Compound  Symmetry  Theory  Result
Al3CuLa2  Fmmm, No. 69  r2SCAN  enthalpy of formation -0.4 eV atom⁻¹
CaGaInSr  F-43m, No. 216  r2SCAN  ε_2 at 0.5 eV excluding the intraband (Drude) term 29; ε_2 at 0.75 eV excluding the intraband (Drude) term 17; ε_2 at 1 eV excluding the intraband (Drude) term 14; ε_2 at 1.25 eV excluding the intraband (Drude) term 19; ε_2 at 1.5 eV excluding the intraband (Drude) term 17; ε_2 at 2 eV excluding the intraband (Drude) term 8.3
AgCdF6Rb2  I4/mmm, No. 139  r2SCAN  DOS effective mass m_d* of the conduction band 6.5 m₀; conduction-band effective DOS at room temperature 4.2e+20 cm^-3; energy offset of the next same-spin conduction band 3.52 eV; hole effective mass 1.2 m₀; hole DOS effective mass 1.4 m₀; 300 K effective density of valence-band states N_V 4.1e+19 cm^-3
LaN2PaSe  I4mm, No. 107  r2SCAN  electron effective mass 1.70 m₀